Relaxed structures from a DFT study of a Ge vacancy near the interface of Al2O3 on Ge(001)

They can include metastable forms and reference structures, such as a clean host or a free molecule. Learned potentials proposed many of the starting structures, and made any amorphous part.

A periodic cell (Al52Ge95H4O90, charge -2), relaxed in r2SCAN:
241
Lattice="11.3521 0 0 0 11.3521 0 0.9681 0.4424 29.8057" pbc="T T T"
O 8.517 8.763 0.073
Ge 5.01 10.598 0.425
Ge 2.055 1.964 0.522
Ge 4.392 4.244 0.486
Ge 7.476 1.442 0.695
Ge 10.584 4.908 0.738
Ge 1.071 6.564 0.816
Ge 7.451 7.467 0.834
Ge 9.874 9.725 0.876
Ge 3.347 0.345 1.904
Ge 5.973 2.962 1.927
Ge 0.286 3.055 1.912
Ge 3.069 5.761 1.964
Ge 5.82 8.827 1.979
Ge 8.836 5.883 2.109
Ge 0.23 8.495 2.085
Ge 8.77 0.087 2.195
Ge 1.739 10.159 3.232
Ge 4.449 7.293 3.342
Ge 10.27 1.591 3.397
Ge 7.322 4.449 3.382
Ge 4.623 1.631 3.513
Ge 1.739 4.332 3.471
Ge 7.32 10.035 3.548
Ge 10.168 7.262 3.635
Ge 0.349 0.177 4.791
Ge 8.784 3.017 4.794
Ge 5.915 5.898 4.794
Ge 3.067 8.727 4.777
Ge 5.966 0.167 4.924
Ge 3.145 2.983 4.92
Ge 0.291 5.777 4.886
Ge 8.751 8.685 4.989
Ge 1.667 7.291 6.243
Ge 1.715 1.562 6.308
Ge 7.394 1.615 6.283
Ge 10.186 4.403 6.284
Ge 4.531 4.481 6.27
Ge 7.314 7.25 6.327
Ge 4.499 10.1 6.269
Ge 10.234 10.151 6.265
Ge 3.125 0.158 7.728
Ge 8.815 0.206 7.697
Ge 0.261 2.996 7.696
Ge 5.954 3.047 7.681
Ge 8.772 5.837 7.707
Ge 3.093 5.891 7.675
Ge 5.908 8.702 7.718
Ge 11.599 8.689 7.689
Ge 4.542 1.628 9.127
Ge 10.208 1.602 9.14
Ge 7.355 4.442 9.132
Ge 1.67 4.458 9.103
Ge 4.478 7.297 9.124
Ge 10.171 7.275 9.142
Ge 1.687 10.086 9.101
Ge 7.373 10.135 9.11
Ge 5.986 0.225 10.546
Ge 11.648 0.167 10.504
Ge 8.778 3.027 10.54
Ge 3.091 3.053 10.539
Ge 5.9 5.873 10.505
Ge 11.62 5.869 10.565
Ge 3.052 8.685 10.558
Ge 8.751 8.707 10.574
Ge 1.661 1.598 11.947
Ge 4.51 10.144 11.883
Ge 10.248 10.139 11.94
Ge 7.406 1.644 12.018
Ge 10.2 4.409 11.971
Ge 4.454 4.55 11.966
Ge 1.667 7.271 12.043
Ge 7.23 7.304 11.968
Ge 5.899 3.136 13.326
Ge 8.708 5.862 13.284
Ge 3.083 11.497 13.339
Ge 8.96 0.249 13.39
Ge 11.574 2.922 13.433
Ge 5.74 8.708 13.423
Ge 3.215 6.053 13.535
Ge 11.628 8.763 13.45
Ge 7.351 10.175 14.51
Ge 4.606 1.549 14.681
Ge 1.725 4.42 14.655
Ge 10.086 7.278 14.693
Ge 7.315 4.519 14.81
Ge 1.998 9.904 14.91
Ge 10.214 1.616 15.105
Ge 4.07 8.029 15.353
Ge 6.415 0.529 15.904
Ge 11.446 5.709 15.905
Ge 5.969 6.346 16.028
Ge 8.495 8.67 15.996
Ge 3.068 2.857 16.06
Ge 7.858 2.541 16.378
Ge 0.784 0.277 16.536
O 7.209 7.55 16.736
H 10.575 4.784 16.787
O 0.958 6.892 16.874
O 4.143 8.87 16.943
O 1.823 1.859 17.09
H 5.949 11.582 17.325
O 6.34 3.09 17.395
O 9.068 9.578 17.354
O 3.586 3.56 17.632
O 5.871 5.851 17.786
O 8.688 2.302 18.04
O 11.859 10.891 18.076
Al 5.266 4.233 18.378
Al 1.863 3.09 18.562
Al 0.973 6.707 18.575
Al 6.608 7.449 18.587
Al 4.648 9.112 18.558
O 6.432 9.389 18.6
O 1.655 5.011 18.867
Al 7.031 2.289 18.973
O 11.432 2.984 18.99
Al 8.562 9.364 19.015
O 5.931 0.986 19.105
O 1.474 8.226 19.239
O 10.765 6.147 19.387
O 8.189 7.594 19.38
Al 11.86 9.666 19.36
Al 9.865 2.192 19.515
O 4.981 7.644 19.505
O 6.57 3.824 19.744
O 4.365 4.75 19.818
O 10.226 9.048 19.78
O 4.286 10.331 19.767
Al 6.168 10.862 19.927
Al 11.253 4.519 20.028
O 7.964 10.607 20.078
O 2.516 2.946 20.226
O 8.124 1.863 20.344
Al 2.714 4.864 20.347
Al 9.83 7.364 20.339
O 10.286 0.706 20.574
O 9.783 3.719 20.671
O 1.367 10.636 20.715
Al 5.613 4.389 21.113
O 2.982 6.494 21.136
Al 3.108 10.433 21.053
Al 4.518 7.453 21.211
O 1.077 4.893 21.336
Al 8.551 0.323 21.362
Al 11.633 0.398 21.64
Al 8.408 3.114 21.573
O 5.677 6.098 21.648
O 8.802 6.933 21.82
O 11.199 7.338 21.753
O 6.268 11.327 21.831
Al 2.737 2.331 21.869
O 3.463 0.606 21.99
O 4.583 3.258 22.046
Al 1.417 6.549 21.95
O 3.558 8.957 21.986
O 6.289 8.465 22.068
O 0.987 1.845 22.339
O 7.277 4.201 22.341
Al 7.092 6.927 22.267
O 8.786 1.674 22.581
O 8.524 10.336 22.708
Al 4.977 0.543 22.936
Al 6.785 9.839 23.046
Al 10.056 7.073 23.067
O 11.283 10.857 23.16
O 2.608 3.191 23.509
O 1.74 6.67 23.616
Al 3.893 9.048 23.736
Al 4.332 3.402 23.791
O 5.152 10.356 23.841
O 7.404 6.407 23.95
Al 0.92 2.657 24.047
Al 9.774 10.228 23.985
Al 7.128 4.554 24.099
O 4.897 1.76 24.236
O 10.015 8.428 24.191
Al 8.88 1.814 24.285
O 10.392 5.758 24.251
O 10.308 2.867 24.439
O 4.465 7.582 24.389
O 5.317 4.736 24.513
Al 1.068 10.881 24.548
O 7.392 2.739 24.59
O 2.611 9.985 24.624
Al 12.142 5.891 24.74
O 7.157 9.082 24.823
O 9.059 11.557 25.015
O 1.323 1.199 25.064
O 0.893 4.204 25.186
Al 9.942 4.371 25.401
Al 4.916 6.31 25.425
Al 7.659 7.44 25.367
O 11.243 10.039 25.592
O 8.165 4.69 25.688
Al 10.732 8.23 25.949
Al 5.196 1.427 25.993
O 12.026 6.951 26.157
Al 6.439 9.946 26.244
O 6.601 11.703 26.166
Al 7.307 3.215 26.34
Al 3.264 10.118 26.346
O 3.737 0.557 26.422
O 9.056 7.612 26.42
O 6.355 6.85 26.465
O 2.769 3.067 26.666
O 3.783 5.851 26.71
Al 8.405 11.657 26.742
Al 2.139 1.409 26.757
O 5.647 2.942 26.784
O 4.897 9.582 26.945
O 8.506 2.126 26.954
Al 0.928 3.805 26.963
O 2.775 8.481 26.956
O 10.465 4.026 27.055
O 1.718 10.944 27.233
Al 2.159 6.809 27.272
O 7.925 9.939 27.321
Al 11.283 10.552 27.44
O 11.948 2.135 27.501
Al 3.479 4.321 27.608
O 9.996 11.718 27.59
O 10.724 8.886 27.664
Al 10.15 2.252 27.782
O 1.79 5.063 27.866
Al 8.991 8.649 27.951
Al 6.409 6.804 28.271
Al 3.896 8.597 28.426
O 6.242 5.169 28.869
O 8.008 7.446 28.905
H 5.543 10.563 28.87
O 2.633 1.341 28.992
O 2.557 7.312 28.972
Al 2.153 11.021 29.002
O 5.262 7.772 29.058
H 10.977 5.092 29.164
O 11.786 10.781 29.306
O 9.628 2.592 29.446
O 3.963 3.766 29.361
O 3.316 9.898 29.453
O 7.316 0.768 29.669

A periodic cell (Al52Ge95H4O90, charge -1, net moment 1 μB), relaxed in r2SCAN:
241
Lattice="11.3521 0 0 0 11.3521 0 0.9681 0.4424 29.8057" pbc="T T T"
O 8.52 8.76 0.074
Ge 5.01 10.592 0.421
Ge 2.056 1.962 0.522
Ge 4.391 4.24 0.482
Ge 7.479 1.439 0.684
Ge 10.587 4.902 0.732
Ge 1.073 6.56 0.808
Ge 7.454 7.463 0.828
Ge 9.876 9.722 0.869
Ge 3.351 0.342 1.9
Ge 5.977 2.958 1.92
Ge 0.292 3.055 1.914
Ge 3.072 5.761 1.96
Ge 5.825 8.824 1.976
Ge 8.841 5.879 2.102
Ge 0.236 8.492 2.076
Ge 8.775 0.086 2.188
Ge 1.747 10.154 3.224
Ge 4.456 7.29 3.339
Ge 10.275 1.587 3.392
Ge 7.33 4.443 3.376
Ge 4.63 1.626 3.506
Ge 1.746 4.332 3.469
Ge 7.326 10.033 3.543
Ge 10.176 7.258 3.626
Ge 0.357 0.171 4.784
Ge 8.794 3.014 4.792
Ge 5.925 5.894 4.788
Ge 3.075 8.726 4.775
Ge 5.975 0.165 4.92
Ge 3.155 2.981 4.913
Ge 0.298 5.775 4.882
Ge 8.761 8.68 4.98
Ge 1.676 7.288 6.237
Ge 1.725 1.558 6.298
Ge 7.403 1.612 6.28
Ge 10.196 4.401 6.283
Ge 4.543 4.476 6.263
Ge 7.329 7.243 6.32
Ge 4.51 10.1 6.266
Ge 10.244 10.144 6.256
Ge 3.135 0.16 7.727
Ge 8.827 0.197 7.688
Ge 0.277 2.992 7.691
Ge 5.966 3.047 7.678
Ge 8.784 5.833 7.71
Ge 3.106 5.888 7.666
Ge 0.26 8.686 7.685
Ge 5.922 8.696 7.707
Ge 4.552 1.635 9.127
Ge 10.221 1.595 9.125
Ge 7.364 4.439 9.135
Ge 1.69 4.457 9.096
Ge 4.494 7.29 9.113
Ge 10.185 7.275 9.142
Ge 1.699 10.083 9.095
Ge 7.385 10.124 9.1
Ge 6 0.215 10.532
Ge 11.659 0.164 10.498
Ge 8.793 3.013 10.528
Ge 5.911 5.876 10.511
Ge 3.08 8.683 10.549
Ge 3.101 3.059 10.553
Ge 11.642 5.863 10.561
Ge 8.764 8.707 10.578
Ge 1.677 1.589 11.939
Ge 10.219 4.397 11.948
Ge 10.264 10.135 11.936
Ge 4.511 10.157 11.878
Ge 7.423 1.619 12
Ge 4.478 4.559 11.992
Ge 1.681 7.297 12.03
Ge 7.237 7.303 11.978
Ge 5.925 3.1 13.315
Ge 8.738 5.847 13.269
Ge 3.087 11.497 13.349
Ge 8.97 0.235 13.394
Ge 11.576 2.91 13.417
Ge 5.786 8.758 13.428
Ge 11.65 8.773 13.446
Ge 3.148 6.008 13.557
Ge 7.392 10.159 14.561
Ge 4.623 1.533 14.685
Ge 1.705 4.379 14.693
Ge 10.129 7.265 14.655
Ge 7.374 4.452 14.769
Ge 1.995 9.915 14.912
Ge 10.235 1.599 15.085
Ge 4.086 8.048 15.309
Ge 6.419 0.506 15.932
Ge 11.433 5.695 15.916
Ge 6.047 6.273 15.951
Ge 8.557 8.608 15.999
Ge 3.08 2.83 16.069
Ge 7.844 2.519 16.395
Ge 0.777 0.283 16.552
O 7.361 7.361 16.654
H 10.537 4.785 16.786
O 0.95 6.881 16.868
O 4.166 8.785 16.934
O 1.824 1.848 17.093
H 5.91 11.525 17.325
O 6.345 3.097 17.379
O 9.13 9.497 17.363
O 3.584 3.555 17.625
O 5.826 5.835 17.712
O 8.684 2.296 18.039
O 11.814 10.911 18.08
O 6.556 9.214 18.349
Al 5.247 4.232 18.367
Al 6.642 7.345 18.533
Al 4.797 9.098 18.516
Al 1.853 3.099 18.563
Al 0.945 6.707 18.575
O 1.649 5.012 18.852
Al 7.033 2.34 18.984
O 11.424 2.983 18.98
Al 8.416 9.334 18.981
O 5.835 1.128 19.169
O 1.394 8.239 19.232
O 10.746 6.141 19.384
O 8.183 7.526 19.378
Al 11.776 9.672 19.365
Al 9.868 2.185 19.517
O 5.044 7.643 19.501
O 6.589 3.888 19.715
O 4.363 4.751 19.811
O 10.133 9.084 19.805
O 4.388 10.309 19.764
Al 11.242 4.521 20.031
O 7.813 10.611 20.06
Al 6.07 11.09 20.104
O 2.512 2.952 20.214
O 8.116 1.859 20.34
Al 2.71 4.875 20.337
Al 9.804 7.374 20.33
O 10.273 0.67 20.55
O 9.79 3.695 20.677
O 1.369 10.639 20.685
Al 3.114 10.42 21.016
Al 5.62 4.395 21.11
O 2.978 6.515 21.104
Al 4.531 7.457 21.193
O 1.078 4.903 21.323
Al 8.564 11.643 21.341
Al 11.632 0.388 21.628
Al 8.418 3.094 21.591
O 5.673 6.099 21.653
O 11.192 7.347 21.738
O 8.792 6.94 21.824
Al 2.73 2.332 21.854
Al 1.414 6.567 21.931
O 6.239 11.402 21.908
O 3.46 0.597 21.965
O 4.581 3.262 22.041
O 3.556 8.96 21.964
O 6.272 8.478 22.078
O 0.978 1.841 22.316
O 7.274 4.186 22.33
Al 7.084 6.942 22.266
O 8.803 1.644 22.571
O 8.508 10.321 22.685
Al 4.921 0.546 22.999
Al 10.055 7.075 23.057
Al 6.77 9.835 23.077
O 11.273 10.848 23.143
O 2.593 3.193 23.486
O 1.738 6.677 23.598
Al 3.87 9.033 23.726
Al 4.314 3.414 23.785
O 7.389 6.407 23.946
O 5.126 10.345 23.857
Al 0.908 2.656 24.031
Al 9.762 10.221 23.97
Al 7.119 4.552 24.087
O 10.392 5.758 24.237
O 10.006 8.426 24.183
O 4.856 1.776 24.265
Al 8.872 1.804 24.278
O 10.3 2.865 24.422
O 4.452 7.576 24.383
O 5.309 4.735 24.509
Al 1.055 10.874 24.537
O 7.381 2.73 24.574
O 2.597 9.979 24.615
Al 12.142 5.891 24.724
O 7.149 9.085 24.825
O 1.319 1.195 25.042
O 9.043 11.544 25.001
O 0.889 4.202 25.171
Al 9.94 4.37 25.386
Al 4.911 6.308 25.422
Al 7.652 7.436 25.363
O 11.234 10.036 25.583
O 8.161 4.684 25.67
Al 10.727 8.226 25.94
Al 5.183 1.434 26.016
O 12.024 6.947 26.144
O 6.588 11.703 26.166
Al 7.305 3.212 26.326
Al 6.427 9.945 26.252
Al 3.254 10.112 26.34
O 3.728 0.549 26.427
O 9.051 7.609 26.413
O 6.349 6.852 26.463
Al 2.128 1.406 26.737
O 2.769 3.062 26.654
O 3.78 5.848 26.707
Al 8.399 11.651 26.733
O 5.65 2.947 26.796
O 8.508 2.121 26.93
Al 0.923 3.805 26.949
O 10.461 4.025 27.041
O 2.766 8.479 26.954
O 4.887 9.578 26.951
O 1.708 10.943 27.224
Al 2.154 6.804 27.264
O 7.917 9.936 27.319
Al 11.275 10.548 27.431
O 11.944 2.132 27.482
Al 3.476 4.317 27.601
O 9.989 11.715 27.58
O 10.719 8.882 27.657
Al 10.147 2.249 27.765
O 1.785 5.057 27.859
Al 8.986 8.645 27.941
Al 6.403 6.806 28.27
Al 3.891 8.597 28.422
O 6.243 5.172 28.872
O 8.005 7.446 28.902
H 5.538 10.555 28.869
O 2.622 1.343 28.998
O 2.556 7.305 28.967
Al 2.147 11.022 28.993
O 5.257 7.773 29.062
H 10.979 5.074 29.161
O 11.78 10.78 29.299
O 9.624 2.589 29.431
O 3.961 3.764 29.362
O 3.306 9.897 29.452
O 7.315 0.764 29.668

A periodic cell (Al52Ge95H4O90, charge -3, net moment 1 μB), relaxed in r2SCAN:
241
Lattice="11.3521 0 0 0 11.3521 0 0.9681 0.4424 29.8057" pbc="T T T"
O 8.537 8.769 0.079
Ge 5.028 10.584 0.431
Ge 2.14 2.018 0.502
Ge 4.411 4.252 0.454
Ge 7.466 1.435 0.688
Ge 10.582 4.878 0.744
Ge 1.062 6.545 0.813
Ge 7.47 7.468 0.846
Ge 9.892 9.73 0.895
Ge 3.3 0.284 1.857
Ge 5.941 2.934 1.911
Ge 0.283 2.993 1.861
Ge 3.067 5.73 1.949
Ge 5.819 8.805 1.982
Ge 8.827 5.846 2.1
Ge 0.229 8.469 2.096
Ge 8.759 0.08 2.195
Ge 1.756 10.103 3.246
Ge 4.438 7.262 3.333
Ge 10.262 1.582 3.385
Ge 1.716 4.289 3.434
Ge 7.305 4.407 3.363
Ge 4.586 1.576 3.47
Ge 7.312 10.016 3.544
Ge 10.154 7.229 3.626
Ge 0.333 0.138 4.752
Ge 8.753 2.974 4.784
Ge 5.901 5.856 4.766
Ge 3.046 8.655 4.792
Ge 5.935 0.135 4.904
Ge 3.123 2.94 4.881
Ge 0.278 5.734 4.865
Ge 8.74 8.657 4.974
Ge 4.514 4.435 6.234
Ge 1.66 7.224 6.247
Ge 10.231 10.125 6.237
Ge 1.688 1.521 6.272
Ge 7.366 1.577 6.27
Ge 10.165 4.36 6.261
Ge 7.297 7.209 6.296
Ge 4.479 10.055 6.254
Ge 3.088 0.115 7.698
Ge 8.802 0.165 7.666
Ge 5.918 3.005 7.653
Ge 11.596 2.952 7.672
Ge 3.082 5.818 7.663
Ge 8.751 5.796 7.676
Ge 11.586 8.648 7.65
Ge 5.896 8.658 7.691
Ge 4.488 1.597 9.084
Ge 10.195 1.557 9.119
Ge 1.658 4.404 9.089
Ge 7.335 4.391 9.093
Ge 4.465 7.247 9.093
Ge 10.158 7.247 9.088
Ge 1.66 10.038 9.086
Ge 7.365 10.092 9.07
Ge 5.951 0.194 10.454
Ge 3.05 2.989 10.54
Ge 8.763 2.987 10.508
Ge 5.898 5.832 10.467
Ge 11.586 5.831 10.505
Ge 3.042 8.632 10.533
Ge 8.76 8.672 10.527
Ge 11.632 11.476 10.5
Ge 4.502 10.123 11.816
Ge 7.352 1.584 11.93
Ge 10.197 4.383 11.924
Ge 4.467 4.478 11.918
Ge 7.271 7.252 11.896
Ge 10.215 10.11 11.936
Ge 1.623 1.556 11.976
Ge 1.618 7.23 12.002
Ge 8.863 0.224 13.333
Ge 5.932 3.097 13.289
Ge 8.72 5.822 13.258
Ge 5.788 8.667 13.278
Ge 3.12 11.472 13.326
Ge 11.462 2.861 13.424
Ge 3.088 5.857 13.446
Ge 11.613 8.731 13.453
Ge 7.319 10.107 14.526
Ge 4.668 1.509 14.655
Ge 1.664 4.252 14.737
Ge 10.1 7.235 14.684
Ge 7.385 4.422 14.796
Ge 2.128 9.771 14.816
Ge 4.137 7.657 14.866
Ge 10.188 1.445 15.052
Ge 6.434 0.486 15.938
Ge 11.442 5.676 15.931
Ge 6.033 6.25 15.931
Ge 8.511 8.615 15.991
Ge 3.115 2.68 16.12
Ge 7.97 2.434 16.338
O 7.287 7.383 16.647
H 10.536 4.782 16.81
O 0.928 6.874 16.915
Ge 1.983 10.898 17.091
O 2.135 1.536 17.274
H 5.853 11.49 17.289
O 6.42 3.128 17.363
O 9.032 9.511 17.375
O 3.598 3.538 17.629
O 5.722 5.887 17.701
O 3.46 10.119 17.66
O 8.728 2.259 18.047
O 6.384 9.278 18.237
O 0.671 10.621 18.172
Al 5.273 4.232 18.343
Al 6.476 7.46 18.483
Al 1.937 2.967 18.598
Al 0.906 6.63 18.608
Al 4.678 9.425 18.675
O 1.626 4.952 18.88
Al 7.075 2.385 18.951
O 11.495 2.889 18.982
Al 8.364 9.359 18.994
O 5.822 1.235 19.223
O 10.677 6.077 19.373
O 8.035 7.587 19.379
O 4.852 7.8 19.449
Al 9.904 2.138 19.494
O 1.362 8.052 19.463
Al 11.808 9.532 19.528
O 6.637 3.93 19.716
O 4.376 4.737 19.797
O 10.093 9.043 19.813
Al 11.28 4.47 19.999
O 4.529 10.427 20.13
O 7.765 10.624 20.099
O 8.125 1.846 20.342
O 2.555 2.925 20.265
Al 2.721 4.848 20.346
Al 9.73 7.333 20.299
Al 6.096 11.289 20.266
O 10.295 0.637 20.563
O 9.822 3.652 20.637
O 1.393 10.6 20.817
Al 5.64 4.432 21.095
O 2.995 6.458 21.142
Al 4.463 7.48 21.16
Al 3.133 10.46 21.199
O 1.07 4.897 21.322
Al 8.594 11.658 21.367
Al 8.432 3.11 21.561
O 5.682 6.168 21.582
Al 11.644 0.409 21.67
O 11.149 7.337 21.718
O 8.762 6.944 21.811
Al 2.744 2.36 21.921
Al 1.39 6.589 21.881
O 3.508 8.925 22.039
O 6.334 11.557 22.049
O 3.465 0.647 22.112
O 4.601 3.325 22.078
O 6.292 8.556 22.106
O 0.987 1.87 22.35
O 7.299 4.218 22.318
Al 7.063 7.008 22.256
O 8.861 1.683 22.568
O 8.547 10.342 22.704
Al 10.032 7.101 23.044
Al 4.956 0.605 23.099
Al 6.801 9.885 23.123
O 11.288 10.893 23.191
O 2.604 3.236 23.528
O 1.706 6.728 23.557
Al 4.328 3.468 23.821
Al 3.879 9.045 23.777
O 7.387 6.455 23.938
O 5.132 10.369 23.877
Al 9.787 10.25 24.002
Al 0.916 2.688 24.066
Al 7.144 4.591 24.075
O 10.381 5.788 24.227
O 10.013 8.45 24.184
O 4.87 1.843 24.334
Al 8.893 1.836 24.277
O 10.322 2.887 24.44
O 4.475 7.596 24.416
O 5.339 4.778 24.527
O 7.408 2.769 24.566
O 2.611 10.023 24.649
Al 1.071 10.923 24.586
Al 12.136 5.942 24.7
O 7.169 9.126 24.851
O 9.047 11.578 25.012
O 1.334 1.241 25.089
O 0.874 4.257 25.173
Al 9.961 4.405 25.382
Al 4.941 6.338 25.45
Al 7.669 7.467 25.371
O 11.231 10.07 25.601
O 8.182 4.727 25.655
Al 10.731 8.265 25.948
Al 5.203 1.481 26.074
O 12.029 6.996 26.122
O 6.601 11.736 26.188
Al 7.336 3.255 26.321
Al 6.446 9.978 26.283
O 9.064 7.649 26.424
Al 3.266 10.163 26.377
O 3.747 0.594 26.468
O 6.377 6.874 26.476
O 2.767 3.123 26.641
O 3.776 5.906 26.702
Al 8.416 11.688 26.75
Al 2.153 1.462 26.813
O 5.697 2.99 26.815
O 8.53 2.156 26.924
O 4.898 9.601 26.949
Al 0.913 3.854 26.951
O 10.455 4.066 27.045
O 2.764 8.525 26.96
O 1.715 10.987 27.245
Al 2.141 6.859 27.261
O 7.942 9.973 27.333
O 11.948 2.191 27.511
Al 11.292 10.579 27.466
Al 3.447 4.392 27.589
O 10.008 11.751 27.591
O 10.739 8.909 27.67
Al 10.153 2.289 27.785
O 1.763 5.121 27.836
Al 9.007 8.682 27.971
Al 6.431 6.827 28.286
Al 3.88 8.612 28.437
O 2.657 1.403 28.947
O 6.356 5.204 28.907
O 8.014 7.489 28.906
H 5.592 10.506 28.884
O 2.528 7.347 28.969
O 5.24 7.763 29.045
Al 2.165 11.083 29.025
H 10.973 5.102 29.164
O 4.002 3.868 29.253
O 11.796 10.814 29.324
O 9.608 2.611 29.441
O 3.318 9.936 29.44
O 7.333 0.748 29.641
